Simulation summary

the study of a defect (r2SCAN, against HSE06's band edges) predicts that the point defect P_S in BeMgS2 (Pna21, No. 33) has an E_f(defect) at EF = (EV + EC)/2 for the most favorable chemical potentials of 0.83 eV.
PET-MAD corrected by r2SCAN, by classical dynamics gives VBiBa2O6 (Cmc21, No. 36) (element: O, temperature: 1200, vacancies: 2) (remark: perhaps an upper limit) a log₁₀ of the oxygen self-diffusion coefficient (or its upper limit) from molecular dynamics with a DFT-corrected interatomic potential at 1200 K with 2% of O sites vacant of -6.30 cm²/s.
r2SCAN+rVV10 gives Mg5In4Ga2O24P4 (C2/m, No. 12) an enthalpy of formation of -2.49 eV/atom.
DFT (r2SCAN) gives Pd9Co4Fe3Ta2 (P4/mmm, No. 123) a calculated energy band gap of 0.00 eV.